First-principles data

RuIr2Co (I-4m2) by DFT-HSE06 -> mean density of states in a window of roughly ±0.4 eV centred on EF 0.838 states/eV per atom
Na3Ba3AsSb2, (10-10) slab, ~7 Å thick, indexed on the ordered crystal's axes, outermost Ba replaced by Ca by mBEEF -> valence band maximum below the vacuum level 3.8 eV